Simulation summary

| crystal | system | functional | bond length C-H [Å] | height above the adsorbate-free surface's top heavy atom [Å] |
|---|---|---|---|---|
| pristine Ru(0001) | C atom (bonded to 3 H and C; C-C 1.51 Å) of intact adsorbed Si(OEt)4, surface coverage 0.99 nm⁻² | r2SCAN+rVV10 | 1.09 | 6.5 |